| formula | functional | remark | per-atom energy of deposited monolayer 1 relative to the unstrained bulk metal (negative if the film wets the substrate) [eV] | formation energy per atom of monolayer 2 relative to the unstrained bulk metal [eV] | formation energy per atom of monolayer 3 relative to the unstrained bulk metal [eV] | Δγ = (E<sub>ML</sub>/sub − E<sub>sub</sub> − N E<sub>bulk</sub>)/A [J/m2] | first-layer binding energy per atom with respect to isolated gas-phase atoms (positive if bound) [eV] | energy per atom to bury the first monolayer beneath the top substrate layer [eV] |
|---|---|---|---|---|---|---|---|---|
| pseudomorphic Mg on W(100) | rev-vdW-DF2 | the same calculation in r2SCAN+rVV10 missed its lab check on wetting | -1.33 | 0.00 | 0.04 | -2.12 | 2.70 | 3.47 |